First-principles data

1. Ba2TiSnO6 in Fm-3m: r2SCAN meta-GGA lowest zone-center optical phonon frequency (negative if imaginary) 126.4 1/cm, mean phonon thermal conductivity κph at a temperature of 300 K 8.293 W/mK, isotopically pure lattice thermal conductivity κ_pure at 300 K, averaged over x, y and z 8.371 W/mK
2. Hf2TaSe4Te2 in C2/m: rev-vdW-DF2 lowest zone-center optical phonon frequency (negative if imaginary) 52.60 1/cm